HSE06 hybrid DFT predicts that ruthenium at an interstitial site in tetragonal perovskite TiBaO3 (Δμ_i = 0 for all elements, relative to the elemental phases) (remark: the perfect host is probably unstable at 0 K; a lower state may be missing; a hybrid suits this metal reservoir poorly; not checked against measurements) has a defect formation energy at mid-gap of 3.26 eV, a most stable charge state with the Fermi level at midgap of 3 e, a formation energy (charge +4, Fermi level at VBM) of -2.58 eV, a formation energy (charge +3, Fermi level at VBM) of -1.79 eV, a formation energy (charge +2, Fermi level at VBM) of 0.03 eV and a formation energy (charge +1, Fermi level at VBM) of 2.13 eV.
r2SCAN meta-GGA gives a Ga atom (bonded to 4 O; 3.87 Å from the defect) at an O vacancy (charge 0; the missing O was bonded to 1 In, 1 Ga and 2 Zn; nearest metals In at 1.7 Å, Zn at 1.9 Å, Zn at 2.1 Å, Ga at 2.6 Å and In at 3.3 Å) in amorphous InGaZnO4 (remark: such values missed their lab check; a learned potential made the glass) a C_Q (e²qQ/h) of ⁷¹Ga of 24.7 MHz and an asymmetry η_Q of the quadrupole coupling tensor of 0.36.